Calculated properties

Ru3Ir2Ni in P3m1, (11-20) surface, 8.1 Å film by SOGGA => calculated VBM–CBM gap 0.00 eV
Ca3ZrPd4 in P4/mmm, (110) surface, 7.2 Å film by HISS => calculated VBM–CBM gap 0.00 eV
FeTaTe2 in P3m1, No. 156, sheet, 2L by TASK => calculated VBM–CBM gap 0.00 eV
cubic elpasolite InKCs2Cl6, (110)-oriented surface, t_film = 11.5 Å by DFT (PBEsol) => calculated VBM–CBM gap 3.44 eV
TiZn2Cu4GeS8 in Pm, No. 6 by DFT (PBEsol) => calculated VBM–CBM gap 0.86 eV
Hf5C4N in I4/m, No. 87, (001)-oriented surface, t_film = 9.2 Å by DFT (r2SCAN) => calculated VBM–CBM gap 0.00 eV
Cu2PdSc8 in C2/m, No. 12, (110)-oriented surface, t_film = 8.9 Å by hybrid DFT (HSE06) => calculated VBM–CBM gap 0.00 eV
MoTi in Pmmn, No. 59, (010)-oriented surface, t_film = 14.1 Å by hybrid DFT (HSE06) => calculated VBM–CBM gap 0.00 eV
Al2GaSc3P6 in C222, No. 21 by TASK => calculated VBM–CBM gap 0.57 eV
Rh5Sc6Ge in Immm, No. 71, (001)-oriented surface, t_film = 20.5 Å by hybrid DFT (HSE06) => calculated VBM–CBM gap 0.00 eV
ordered Rb0.5K0.5CdAs in P-3m1, No. 164, (11-20)-oriented surface, t_film = 11.3 Å by hybrid DFT (HSE06) => calculated VBM–CBM gap 1.11 eV
CuPd5Mg4 in P4/mmm, No. 123, (110)-oriented surface, t_film = 8.9 Å by DFT (PBEsol) => calculated VBM–CBM gap 0.00 eV